Simulation summary

2H-S2W, H_i defect, 2H polytype, at the measured lattice, charge -1, Cs symmetry / DFT-HSE06 / bond length H-S (at the defect) 1.455 Å